DFT results

We ran DFT (PBE) on CsKPt4Se6 (R3m) (remark: doubtful: it includes the strain energy of another functional's geometry) and found that its formation energy referenced to the R-3m phases of CsPt2Se3 and KPt2Se3 is 2.658 meV/atom.